Calculated properties

compound & symmetry & method & remark & E$_{form}$ [eV atom⁻¹] \\
\hline
Hf2S2TeSe & Pmc21 & vdW-DF-C09 & doubtful: it includes the strain energy of another functional's geometry & -1.5 \\
orthorhombic BaPdSn$_{2}$ & Cmcm & AM05 & doubtful: it includes the strain energy of another functional's geometry & -0.7 \\
Ir7Al3 & C2/m & GGA-PBEsol & - & -0.4 \\
Mn4Fe & I4/m & r²SCAN & - & 0.4 \\